Mg2ZrIn3 (Cmmm) by r2SCAN => magnetic moment per atom 0.0 μ_B/atom
trigonal ScZr2N3 (#164) by r2SCAN => V/N 12 A^3/atom
tetragonal In5Bi3 (#140), no spin by r2SCAN+rVV10 => incompressibility 48 GPa
orthorhombic Mo3Mn3B4 (#38) by r2SCAN => G 184 GPa, Young modulus 443 GPa
HfGeO4 (I41/a) by r2SCAN => orientationally averaged coefficient of linear thermal expansion αL at 300 K from fully quasiharmonic r²SCAN calculations 4.8 ppm/K, percentage of the positive CTE contribution offset by negative-Grüneisen modes at 300 K (r2SCAN) 0.00 %
CaRh2O4 (Pnma) by r2SCAN+rVV10, without spin-orbit coupling, over all directions => me* 1.12 m0
tetragonal FeCrTeO6 (#102) by Boltzmann equation in the hybrid HSE06 => relative coherence contribution to the lattice thermal conductivity at 300 K (BTE, HSE06) 1.36 %, average phonon linewidth-to-frequency ratio at 300 K from the Boltzmann transport equation with HSE06 0.87 %
Fe2P-type Pd2Ge by anisotropic Eliashberg theory in r2SCAN => r2SCAN superconducting critical temperature from the anisotropic Eliashberg equations with any spin–orbit coupling (SOC) correction applied 0.0 K
orthorhombic Ba2PdSn3 (#69) by r2SCAN => incompressibility 43 GPa
CdMn2Cl6 (P-31m), (11-23) surface by r2SCAN+rVV10 => surface energy per unit area 0.3 J/m²
orthorhombic Sc3RhZn2 (#65) by r2SCAN => G 50 GPa, Young modulus 128 GPa
tetragonal Ta5Mo4Fe (#123) by r2SCAN => V/N 16 A^3/atom
trigonal Sc3Cu2Ga (#164) by r2SCAN => signed spin polarisation of the current (majority +, minority −) 0.00 %, minimum plasma frequency over all directions 3.75 eV, ωp (maximum over directions) 4.40 eV, product of bulk resistivity and electron mean free path 11.7 10⁻¹⁶ Ω m², resistivity–mean free path product along the most favorable axis 10.7 10⁻¹⁶ Ω m², resistivity × electron MFP, worst axis 14.4 10⁻¹⁶ Ω m²
tetragonal CaCu2O4 (#88) by r2SCAN => formation energy per atom -1.5 eV per atom
TaMn3 (Fm-3m) by r2SCAN => density 9.63 g cm⁻³, E_hull (compound itself excluded from the hull) 134 meV atom⁻¹, atomisation energy per atom 4.34 eV per atom, DOS(EF) 0.79 per eV per atom
luzonite Ga0.75Al0.25As (#215) by r2SCAN => V/N 23 A^3/atom
monoclinic Tl4GeS4 (#9) by r2SCAN+rVV10 => formation energy per atom -0.5 eV per atom
X2-Y2SiO5 (C2/c), (20-1) surface by r2SCAN+rVV10 => ionisation energy 6.6 eV
tetragonal Mn2SnO4 (manganese orthostannate) (#95) by Boltzmann equation in r2SCAN+U => κC/(κP + κC) at T = 300 K (r2SCAN+U phonon BTE) 4.59 %, mode-averaged phonon linewidth normalized by frequency at 300 K in r2SCAN with a Hubbard U correction 1.8 %
ScAsS (P4/nmm), (111) surface by r2SCAN => surface energy per unit area 0.6 J/m²
tetragonal Ti2Ga3 (#83) by r2SCAN => density 6.54 g cm⁻³, E_hull (compound itself excluded from the hull) -6 meV atom⁻¹, atomisation energy per atom 4.08 eV per atom, DOS(EF) 0.52 per eV per atom
Lu3AlO6 (P21/m) by r2SCAN+rVV10 => magnetic moment per atom 0.0 μ_B/atom
orthorhombic Ba5In4Sb6 (#59) by r2SCAN, of the electrons alone, at long wavelengths => double refraction 0.147, index of refraction (n) 3.498
wurtzite LaN (P63mc), temperature: 300 by Boltzmann equation in PBEsol => isotropic average of κph at T = 300 K from the Peierls-Boltzmann equation at the PBEsol level 24.52 W/(m·K), PBEsol Boltzmann-transport lattice thermal conductivity κl along the lowest-κ direction at 300 K 21.98 W/(m·K), max/min anisotropy ratio of κ_lat at 300 K from Boltzmann transport calculations using the PBEsol functional 1.35, average phonon linewidth-to-frequency ratio at 300 K from the Boltzmann transport equation with PBEsol 1.71 %, coherence fraction κC/κL at 300 K (PBEsol, BTE) 0.36 %
BeSiP2 (I-42d), (211) surface by r2SCAN => surface energy per unit area 1.3 J/m²
orthorhombic Tb3As2S (#71) by r2SCAN+rVV10 => formation energy per atom -2.1 eV per atom
orthorhombic ordered Hg0.25Zn0.75Se (#31) by HSE06 => V/N 25 A^3/atom
tetragonal BaCdF4 (#141) by r2SCAN+rVV10 => formation energy per atom -3.3 eV per atom
B3 beryllium telluride, (1 1 0)-oriented surface by r2SCAN+rVV10 => ionisation energy 5.5 eV
orthorhombic PbO (lead(II) oxide) (#63), (0 1 0)-oriented surface by r2SCAN+rVV10 => ionisation energy 4.6 eV
tetragonal Zr4CoGa (#124), no spin by r2SCAN => formation energy per atom -0.3 eV per atom
orthorhombic CaB4 (calcium tetraboride) (#62) by r2SCAN => V/N 10 A^3/atom